First-principles data

| Formula | Space group | Case | Method | Remark | Conduction-band effective mass [m_e] |
|---|---|---|---|---|---|
| MgSn2Pb2Te5 | R3m | - | r²SCAN-L | - | 0.16 |
| C6HBr2N3O6 | C2 | at 1.5 GPa | rVV10 | doubtful | 3.54 |
| C5N4 | R3c | at 1 GPa | r²SCAN+D3(BJ) | - | 1.89 |
| ThNF (thorium nitride fluoride) | R-3m | - | GGA-PBEsol | - | 1.22 |
| C14H12F4Br2N2 | P2_1/c | - | rVV10 | doubtful: two programs disagree under rVV10 | 2.93 |
| C12H16Cl4N2O6Pt | P-1 | - | r²SCAN+SOC | - | 2.28 |
| AlO (aluminum monoxide) | Imm2 | - | HSE12s | doubtful | 0.67 |
| AgLaSeSO8 | P3m1 | - | GGA-PBEsol | - | 0.62 |
| Zn3SiGe2C3S3 | P31c | - | r²SCAN | doubtful | 0.34 |
| ordered Cs0.5Rb0.5CuS0.5Se0.5 | Amm2 | - | BLYP+D3 | - | 0.41 |
| CsBrF2 | R-3m | - | r²SCAN | - | 1.29 |
| C2H9N4Te4P | Cc | at 2.5 GPa | PBEsol+D3 | - | 1.16 |